Computed values

crystal	theory	remark	result
melt-quenched amorphous Ge27Sb26Sn15Se32	r²SCAN+rVV10	a learned potential made the glass	mass density 5.528 g cm⁻³; tensile modulus 34.8 GPa; ⟨CN⟩ 3.19; mean bond length 2.681 Å; formation energy per atom -0.0745 eV/atom
melt-quenched amorphous Si0.54Al0.46O0.641N0.753	r²SCAN+rVV10	a learned potential made the glass	mass density 2.935 g cm⁻³; tensile modulus 188 GPa; mean coordination of the cations 4.13; mean bond length 1.774 Å; formation energy per atom -2.00 eV/atom